| formula | space group | system | method | electronic DOS in a window of about ±0.4 eV centered on the Fermi energy [states/eV per atom] |
|---|---|---|---|---|
| TaW2MoN4 | P3m1 | neutral N vacancy (next to 3 Mo and 1 W), calculated in a cell of 32 atoms | PBEsol | 0.636 |
| V3CN2 | P-3m1 | - | PBE | 0.733 |
| ZrTaN2 | P-6m2 | neutral Ta-on-Zr antisite defect, calculated in a cell of 36 atoms | SCAN | 0.334 |
| HfZr4N5 | I4/m | - | PBE | 0.326 |
| HfTiGe2Si2 | F222 | - | r2SCAN | 0.314 |
| CdI2-type platinum(IV) selenide | - | Te-for-Se substitution, site fraction 1/18 | PBE+D3(BJ) | 0.273 |
| HfNbO4 | P-4m2 | In substituting for Hf, 1 in 4 | RPBE | 0.377 |
| TaVC2 | P4/mmm | neutral Ta vacancy, 32-atom cell | PBEsol | 0.419 |